Simulation summary

Crystal, Space group, Case, Theory, Remark, Result
TaNb2WC4 (tantalum niobium tungsten carbide), Pmm2, -, revPBE, -, D(E) averaged from about 0.2 eV below to about 0.2 eV above EF 0.628 states/eV per atom
MnPdNi6 intermetallic, P4/mmm, -, PBE, -, D(E) averaged from about 0.2 eV below to about 0.2 eV above EF 1.417 states/eV per atom; spin polarization around the Fermi energy -50.70 %; maximum local spin moment 3.213 μ_B
RhCoAl2 intermetallic, P4/mmm, uniaxial strain ∥ [100]: -1.5%, LDA, -, D(E) averaged from about 0.2 eV below to about 0.2 eV above EF 0.384 states/eV per atom; Fermi-surface average of vF 3.662 10⁵ m/s
Ag2CuBi intermetallic, Fm-3m, 8 GPa, PBEsol, -, D(E) averaged from about 0.2 eV below to about 0.2 eV above EF 0.345 states/eV per atom; Fermi-surface average of vF 7.590 10⁵ m/s
Mo3TiCN3, P3m1, biaxially strained by -1.6% in the (0001) plane, r²SCAN, -, D(E) averaged from about 0.2 eV below to about 0.2 eV above EF 0.286 states/eV per atom; strain energy 12.12 meV per atom; half-trace of the in-plane stress tensor (compression negative) -12.33 GPa
Hf3Cu4Ge2, P-62m, +1.2% uniaxial strain along [11-20], r²SCAN, -, D(E) averaged from about 0.2 eV below to about 0.2 eV above EF 0.317 states/eV per atom; strain energy 1.209 meV per atom; uniaxial stress (tension positive) 2.060 GPa
WTiCN, P3m1, uniaxial strain ∥ [0001]: -2%, LDA, -, D(E) averaged from about 0.2 eV below to about 0.2 eV above EF 0.519 states/eV per atom; Fermi-surface average of vF 2.456 10⁵ m/s; maximum local spin moment 0.000 μ_B; strain energy 10.36 meV per atom; uniaxial stress (tension positive) -17.51 GPa
HfCrN2 (hafnium chromium nitride), P3m1, lattice fixed to that of HfWN2, PBE, -, D(E) averaged from about 0.2 eV below to about 0.2 eV above EF 0.716 states/eV per atom; Fermi-surface average of vF 2.627 10⁵ m/s; spin polarization around the Fermi energy -39.68 %; maximum local spin moment 2.726 μ_B
CoAg3 intermetallic, Pmm2, uniaxial strain ∥ [100]: +3%, SCAN, -, D(E) averaged from about 0.2 eV below to about 0.2 eV above EF 0.334 states/eV per atom; spin polarization around the Fermi energy -26.31 %; maximum local spin moment 2.077 μ_B
GeZnSSe, P-6m2, -, LDA, -, D(E) averaged from about 0.2 eV below to about 0.2 eV above EF 0.271 states/eV per atom
HfTiN2 (hafnium titanium nitride), Pmmn, biaxially strained by +0.75% in the (001) plane, PBEsol, -, D(E) averaged from about 0.2 eV below to about 0.2 eV above EF 0.373 states/eV per atom
Zn3Se2Te, P-3m1, -, PBE+D3(BJ), -, D(E) averaged from about 0.2 eV below to about 0.2 eV above EF 0.245 states/eV per atom; polycrystalline shear modulus in the Voigt-Reuss-Hill approximation 34.78 GPa; Young's modulus E in the Hill approximation 89.99 GPa; second-order elastic constant C11 115.9 GPa; second-order elastic constant C12 52.27 GPa; second-order elastic constant C13 49.15 GPa
Ta2NbSi6 (tantalum niobium silicide), C222, biaxially strained by +2% in the (001) plane, rSCAN, -, D(E) averaged from about 0.2 eV below to about 0.2 eV above EF 0.305 states/eV per atom
ZrHfGe2Si2, C2, -1.5% uniaxial strain along [001], WC, -, D(E) averaged from about 0.2 eV below to about 0.2 eV above EF 0.309 states/eV per atom
Y2PICl2, Pmmm, -, BLYP, -, D(E) averaged from about 0.2 eV below to about 0.2 eV above EF 0.255 states/eV per atom
rock-salt TaC, Fm-3m, -, PBEsol, -, D(E) averaged from about 0.2 eV below to about 0.2 eV above EF 0.312 states/eV per atom; Fermi-surface average of vF 9.621 10⁵ m/s
SbBN2, P-6m2, -, LDA, -, D(E) averaged from about 0.2 eV below to about 0.2 eV above EF 0.396 states/eV per atom; Fermi-surface average of vF 3.837 10⁵ m/s
Cd2Hg2O3S, P4/mmm, -, PBE, -, D(E) averaged from about 0.2 eV below to about 0.2 eV above EF 0.144 states/eV per atom; second-order elastic constant C11 152.5 GPa; second-order elastic constant C12 86.25 GPa; second-order elastic constant C13 82.85 GPa; second-order elastic constant C33 177.4 GPa; second-order elastic constant C44 -1.79 GPa
PbGeS2Se2, -, 2D slab, revPBE, -, D(E) averaged from about 0.2 eV below to about 0.2 eV above EF 0.241 states/eV per atom
CaScSi (calcium scandium silicide), P4/nmm, -, r²SCAN, -, D(E) averaged from about 0.2 eV below to about 0.2 eV above EF 1.092 states/eV per atom
ZrV4CN4, R3m, 7.5 GPa, PBE, -, D(E) averaged from about 0.2 eV below to about 0.2 eV above EF 0.670 states/eV per atom
CdAl4, R-3m, -1% uniaxial strain along [11-20], PBE, -, D(E) averaged from about 0.2 eV below to about 0.2 eV above EF 0.419 states/eV per atom
CaGe, Cmcm, -, PBEsol, -, D(E) averaged from about 0.2 eV below to about 0.2 eV above EF 0.438 states/eV per atom; Fermi-surface average of vF 4.242 10⁵ m/s
C15 Laves phase Rh2Ba, -, -, PBEsol, -, D(E) averaged from about 0.2 eV below to about 0.2 eV above EF 1.294 states/eV per atom; polycrystalline shear modulus in the Voigt-Reuss-Hill approximation 33.38 GPa; Young's modulus E in the Hill approximation 91.27 GPa; second-order elastic constant C11 152.0 GPa; second-order elastic constant C12 96.05 GPa; second-order elastic constant C44 37.54 GPa
Al3AgSn intermetallic, Cm, -, PBE, -, D(E) averaged from about 0.2 eV below to about 0.2 eV above EF 0.408 states/eV per atom
B2 MoW, -, -, PBEsol, -, D(E) averaged from about 0.2 eV below to about 0.2 eV above EF 0.525 states/eV per atom; Fermi-surface average of vF 6.267 10⁵ m/s
GeSiCSn, R3m, biaxially strained by -2% in the (0001) plane, PBE, -, D(E) averaged from about 0.2 eV below to about 0.2 eV above EF 0.066 states/eV per atom; strain energy 11.13 meV per atom; half-trace of the in-plane stress tensor (compression negative) -4.671 GPa
NbAg intermetallic, Pmma, -, r²SCAN, -, D(E) averaged from about 0.2 eV below to about 0.2 eV above EF 0.604 states/eV per atom; Fermi-surface average of vF 5.039 10⁵ m/s
L12 Au3Pt, Pm-3m, -, r²SCAN, doubtful, D(E) averaged from about 0.2 eV below to about 0.2 eV above EF 0.370 states/eV per atom
W3Mo5, C2, -1.2% biaxial strain in the (001) plane, r²SCAN, -, D(E) averaged from about 0.2 eV below to about 0.2 eV above EF 0.505 states/eV per atom; half-trace of the in-plane stress tensor (compression negative) -6.384 GPa
PdAu2In3 intermetallic, R3m, 2 GPa, RPBE, -, D(E) averaged from about 0.2 eV below to about 0.2 eV above EF 0.383 states/eV per atom
CoB (cobalt boride), Pnma, -, vdW-DF-cx, doubtful, D(E) averaged from about 0.2 eV below to about 0.2 eV above EF 0.211 states/eV per atom